Calculated properties

r²SCAN run on monoclinic zirconia (space group No. 14), Nb(Zr)-Sc(Zr), charge 0 (remark: such values missed their lab check) finished: initial-state O 1s binding-energy shift from the perfect crystal (one atom 3.0 Å from the defect's centre) = 0.15 eV, initial-state O 1s binding-energy shift from the perfect crystal (one atom 3.2 Å from the defect's centre) = 0.32 eV, initial-state O 1s binding-energy shift from the perfect crystal (one atom 3.6 Å from the defect's centre) = 0.31 eV, initial-state O 1s binding-energy shift from the perfect crystal (one atom 3.8 Å from the defect's centre) = -0.22 eV, initial-state O 1s binding-energy shift from the perfect crystal (one atom 4.0 Å from the defect's centre) = -0.23 eV, initial-state O 1s binding-energy shift from the perfect crystal (one atom 4.1 Å from the defect's centre) = 0.01 eV
optB88-vdW//rev-vdW-DF2 run on reaction RhCl(CO)₂* + H* → Rh(CO)₂* + HCl* on Al/Rh-terminated RhAl(110) precovered with 11.9 H per nm², 1.01 nm² cell (remark: the same calculation in rev-vdW-DF2 missed its lab check on clean surfaces' barriers) finished: activation barrier from the separately adsorbed reactants = 1.28 eV
RPBE run on magnesium impurity at the (20-21)[1-210] symmetric tilt boundary in hexagonal close-packed ruthenium, one solute atom per 0.72 nm² (remark: only its sign in r2SCAN was checked against measurements) finished: Rice-Wang change in the work of separation per solute atom (negative if embrittling) (solute at its most stable site on either fracture surface) = -0.83 eV
RPBE//r2SCAN+rVV10 run on otherwise clean Si(001)-2×1 with a top layer of Ge, reaction BCl* → B* + Cl* (decomposition of an adsorbed fragment; the group's Cl moves to a surface Ge atom that is two bonds from its site) bridging the two atoms of one dimer (Ge and Ge), 2.36 nm² cell (remark: not checked against measurements; the reference surface isn't in its lowest form) finished: reaction energy (to the product, at the best site found) = 0.16 eV
r2SCAN + one-dimensional multiphonon theory with HSE06 coupling run on α-quartz silica, Ge(Si)-Naᵢ, net spin 1 μB at charge 0 and 0 μB at charge -1, in a metastable form at charge 0 (remark: it has rearranged away from the named sites; one charge is never the lowest (negative U); from an extrapolated curve; other routes probably dominate; such values missed their lab check badly, and real capture can be far faster) finished: direct multiphonon capture cross-section at 300 K (hole capture at charge -1) = 2.6e-20 cm²
RPBE on r2SCAN geometries run on hafnium nitride (space group No. 225), Ge diffusing by the vacancy mechanism, on Hf's site, paired with a vacancy of Hf (remark: the same calculation in r2SCAN missed its lab check) finished: activation energy of diffusion at a fixed vacancy concentration = 2.98 eV
transition-state theory on r2SCAN+rVV10 run on GeO₂ (amorphous), one HF molecule (remark: not checked against measurements; a learned potential made the glass; uncertain by an order of magnitude or more; a real film may be far more permeable; in some cells a lower path may be missing, or the gas reacts beyond the saddle, or one of the path's saddles is unconfirmed, so the barrier may be too low) finished: log10 of the permeability in mol/(m s Pa) (dilute gas, 200 °C, median over 5 cells) = -13.4, log10 of the permeability in mol/(m s Pa) (dilute gas, 400 °C, median over 5 cells) = -13.8
r²SCAN run on ordered Hf₀.₅Zr₀.₅O₂ (space group No. 7), La(Hf)-Y(Hf), polar orthorhombic phase, Hf and Zr in alternate (001) planes, charge 0 (remark: such values missed their lab check) finished: initial-state O 1s binding-energy shift from the perfect crystal (one atom 4.1 Å from the defect's centre) = -0.15 eV, initial-state O 1s binding-energy shift from the perfect crystal (one atom 4.2 Å from the defect's centre) = -0.32 eV, initial-state O 1s binding-energy shift from the perfect crystal (one atom 5.4 Å from the defect's centre) = 0.29 eV, initial-state O 1s binding-energy shift from the perfect crystal (one atom 6.5 Å from the defect's centre) = 0.27 eV
RPBE ΔSCF on r2SCAN+rVV10 geometries run on bare Al(111), Cl atom (in Cl5Si2; bonded to Si, and to Al of the surface) of reacted Si2Cl6 (split into Cl5Si2 (on Al) and Cl (on Al)), coverage 0.91 per nm² (remark: not checked against measurements; other products may be lower) finished: core-level Cl 2p3/2 binding-energy shift (relative to Cl bonded to Si in gaseous Si2Cl6, after adding the adsorbate-free surface's work function) = -3.00 eV
DD-PBE0 on HSE06 geometries run on c-boron nitride, O(N)-V(B), charge 0, spin 1, about C3v symmetry, nucleus: B with 4 N at 1.51 to 1.58 Å, 1.51 Å from the atom with the most spin, mean of 3 alike finished: isotropic ¹¹B hyperfine coupling a = -8.19 MHz, axial ¹¹B hyperfine coupling b (A∥ = a + 2b) = 1.13 MHz, quadrupole coupling eQVzz/h of ¹¹B = -0.45 MHz, net spin on the atom (in its Voronoi cell) = -0.007 electrons
r2SCAN-D4/SMD//B3LYP-D4 run on OH⁻-mediated aqueous cleavage, with N(CH₃)₄⁺, of the Si-Si bond of SiH₂-Si on a cage edge, in a ten-atom silicon cluster model capped with H mimicking a (100) face, 3 further explicit waters, etchant at 1 mol/L, its parts already together, associative path (remark: this method missed its lab check; the change with temperature is unreliable) finished: log10 of the Eyring rate per bond in s⁻¹ (80 °C, 1 mol/L of preassociated etchant) = 4.6
RPBE run on W diffusion in the Rh bulk (remark: the same calculation in r2SCAN missed its lab check) finished: migration barrier of the pair of substitutional W and a vacancy on Rh sites = 2.28 eV
PBEsol on r2SCAN geometries run on RuTi intermetallic (space group No. 221), Re diffusing by the vacancy mechanism, on Ru's site, paired with a vacancy of Ru (remark: not checked against measurements) finished: solute-vacancy binding energy (positive if they attract) = 0.00 eV
optB86b-vdW on r2SCAN geometries run on ScAl intermetallic (space group No. 221), Li(Sc) (remark: not checked against measurements) finished: solution energy (against bulk Li and bulk Sc) = 0.49 eV
DFT-LDA run on antipolar orthorhombic (Pbca) HfO2 with K on 6.25% of the cation sites and compensating vacancies on 4.69% of the O sites, stress-free, one quasi-random Hf30K2O61 cell (remark: not checked against measurements) finished: theoretical band gap (counting any defect levels) = 3.80 eV
GGA-PBEsol run on Nb (space group Im-3m), Au on Nb's site at the 1/2⟨111⟩ edge dislocation, Burgers vector 1/2⟨111⟩, line along ⟨112⟩, glide plane (110), one defect per 8.0 Å of line (remark: the same calculation in r2SCAN missed its lab check in other metals; only the best place tried, as it's hardly bound or is repelled) finished: binding energy to the dislocation (positive if they attract) = 0.00 eV
HSE06 ΔSCF on r2SCAN geometries run on a-Ga₂O₃, O atom (neighbours Ga at 1.84 Å (which has 4 O), Ga at 1.91 Å (4 O), Ga at 2.01 Å (3 O); 2.95 Å from the defect) at an O vacancy (charge 0; the missing O was bonded to 3 Ga; nearest metals Ga at 1.4 Å, Ga at 1.5 Å, Ga at 2.3 Å, Ga at 3.3 Å and Ga at 3.3 Å) (remark: not checked against measurements; a learned potential made the glass) finished: core-level O 1s binding-energy shift (relative to its element's mean in the defect-free film) = 0.41 eV
rev-vdW-DF2 run on isolated Pt impurity on an outermost-layer site of the (100) surface of ferromagnetic Ni finished: height of Pt above the clean surface's top atoms = 0.17 Å, displacement of Pt from the lattice site = 0.17 Å, distance from Pt to the nearest Ni = 2.52 Å, Bader charge of Pt = -0.50 e, change in the slab's magnetic moment = -0.2 μB, largest displacement of a host atom = 0.05 Å
PW6B95-D3(BJ)//ωB97X-D3(BJ) run on the gas-phase protolysis Nb(CH3)3Cl2 + CH3OH → Nb(CH3O)(CH3)3Cl + HCl (remark: the same calculation in ωB97M-V missed its lab check on activation energies) finished: activation enthalpy at 298 K (from separated reactants, singlet path) = 19.6 kJ/mol
PBE0-D3(BJ)/SMD//B3LYP-D4 run on aqueous-phase HCl attack that cleaves the Ti–O bond of the Ti-silicate model cluster Ti(OH)₃-OSi(OH)₃, 3 further explicit waters, etchant at 1 mol/L, its parts already together, a path on which the metal first binds the new group (remark: this method missed its lab check; the change with temperature is unreliable; the metal has fewer neighbors than in many solids, so may react far more easily than its film; the metal may hold too few waters; ωB97M-V's barriers on metals are below measured ones; forms with a further bridge, which can be much lower, were left out) finished: log10 of the Eyring rate per bond in s⁻¹ (80 °C, 1 mol/L of preassociated etchant) = 7.2
ωB97X-D3(BJ) run on the gas-phase reaction Mo(N(CH3)2)4 + cyclo[OSiH2OSiH2] → Mo(OSiH2OSiH2N(CH3)2)(N(CH3)2)3, second reactant: a molecular model of a siloxane ring of two Si; surface modeled: silica finished: Hirshfeld charge on the Mo in the product = 0.69 e, Hirshfeld charge on the Si at the reaction site in the product = 0.42 e
BEEF-vdW on rescaled rev-vdW-DF2 geometries run on P diffusion into the Co/Si-terminated CoSi₂(110) surface, 1.2 P atoms/nm², from its most stable site up to 2.15 Å deep to that 2.15 to 4.3 Å deep (remark: not checked against measurements; the saddle leads to a state with a displaced host atom; not the effective barrier, as the route passes a lower minimum that would trap the atom) finished: energy of the saddle point relative to the starting site (without zero-point energy) = 0.10 eV
rev-vdW-DF2 run on the reaction Ti(N(CH3)2)2* → Ti(CH3NCH2)(N(CH3)2)* + H* on Si/Ti-terminated Ti5Si3(0001) (remark: this method missed its lab check; the program warned about an electronic state) finished: activation barrier from the adsorbed reactant = 0.02 eV
HISS run on N_2O≡Si• dangling bond with added S, near the Si₄O₅N₂/Si(001) interface, 1.9 Å into the amorphous Si4O5N2 from interface 1 (remark: one site in one model; a lower structure may be missing; the same calculation in HSE06 missed its lab check) finished: transition level above valence band of Si (0/-1) = 0.72 eV
finite-field PBEsol run on hydroxylated w-ZnO(0001) with a bridging OH density of 5.6 nm⁻², those unreacted O-H bonds that were held in place (3 per cell) around the step O-H* + MoO2Cl2 → O-MoO2Cl* + HCl, 1.1 nm² cell (remark: not checked against measurements; the slab has an unscreened polarization field; each bond is taken as a local mode) finished: summed infrared intensity of their stretches (before the step, field normal to the surface) = 5 km/mol
PBE0-D3(BJ)//ωB97X-D3(BJ) run on the gas-phase ion-pair formation e⁻ + NbCl4(NEtMe) → NbCl3(NEtMe)⁺ + Cl⁻ + e⁻ (remark: not checked against measurements) finished: thermochemical threshold energy at 0 K = 6.42 eV
RPBE//rev-vdW-DF2 run on reaction Ti(N(CH3)2)3(Cp)* → Ti(cyclo[CCHCHCHCH])(N(CH3)2)3* + H* on Si-terminated C54-TiSi2(111) precovered with 4.4 I per nm², 1.82 nm² cell (remark: the layer rearranges into a higher form than its reference, and a lower one may exist; the clean surface was searched harder than the layer; it binds differently on the clean surface) finished: energy of the transition state less that on the clean surface, both relative to the gas = 1.78 eV
DFT-LDA run on polar o-ZrO₂ co-doped with cation-site Al (3.12%) and anion-site H (1.56%), stress-free, one quasi-random Zr31AlO63H cell, lowest unconstrained path found for polarization reversal in 32 formula units (remark: not checked against measurements) finished: switching barrier = 31.4 meV per formula unit
HSE06 on r2SCAN geometries run on a-In–Ga–Zn–O with cation ratio In:Ga:Zn = 2:1:3, O atom (bonded to 2 In and 2 Zn; 2.72 Å from the defect) at interstitial H (charge -1; as H on metal; nearest metals Zn at 1.5 Å, Zn at 1.8 Å, Zn at 1.9 Å, Zn at 2.9 Å and Zn at 3.4 Å) (remark: such values missed their lab check; a learned potential made the glass; usually not the lowest form at this charge; includes a lasting rearrangement of the glass) finished: quadrupole coupling C_Q of ¹⁷O = -1.99 MHz
DFT-LDA run on antipolar Pbca phase of HfO₂ with Be substituted on 3.12% of the cation sites and 1.56% of the O sites vacant for charge compensation, clamped to the polar phase's (001) plane at +2% biaxial strain, in its own lowest orientation, one quasi-random Hf31BeO63 cell (remark: not checked against measurements) finished: energy relative to the polar Pca21 film = -10.5 meV per formula unit
GGA-PBEsol run on HfO₂:Ba (Pca2₁, 6.25% cation-site substitution, 3.12% of O sites vacant for charge balance), (111) film at -2% biaxial strain, one quasi-random Hf30Ba2O62 cell (remark: not checked against measurements) finished: mean static permittivity (at fixed strain) = 23.1, static permittivity normal to the film (at fixed strain) = 27.2, mean optical permittivity = 5.10, static permittivity along the long axis a (at fixed strain) = 21.0, static permittivity along b (at fixed strain) = 22.1, static permittivity along the polar axis c (at fixed strain) = 26.1
r²SCAN run on dangling bond on a Si atom bonded to three N, with H added, near the interface of Si₃N₄ on the polar orientations of GaN, 1.0 Å into the amorphous Si3N4 from interface 2, the N face, (000-1), of GaN against Si3N4 (remark: one site in one model; this method missed its lab check) finished: Si-H bond length (charge state 0) = 1.477 Å, harmonic Si-H stretch wavenumber (charge state 0) = 2226 cm-1, anharmonic Si-H stretch wavenumber (charge state 0) = 2155 cm-1, harmonic Si-D stretch wavenumber (charge state 0) = 1601 cm-1, anharmonic Si-D stretch wavenumber (charge state 0) = 1565 cm-1